Computed values

According to r2SCAN+rVV10, the band of the bend of OH bonded to La and Si (mixed with the antisymmetric Si-O stretch of O bonded to La and two Si; the highest in wavenumber of 3 such; one mode per cell) at the reacting site after the step La-O-H* + HfCl4 → La-O-HfCl3* + HCl (earlier: LaCp3 binds at O-H and loses Cp as CpH, then H2O replaces the grafted group's Cp with OH, releasing CpH (twice)) on α-cristobalite SiO2(101) surface with 4.9 single silanol groups per nm² (simulation cell of 1.6 nm²) (remark: not checked against measurements; the product may have lower forms) has an out-of-plane IR intensity per cell of 120 km/mol.